Simulation summary

We ran evGW@r²SCAN on Ag₂Cs₂HfS₄ [C222] (cell parameters taken from Cs₂Na₂HfS₄) and found that its computed band gap is 3.6 eV.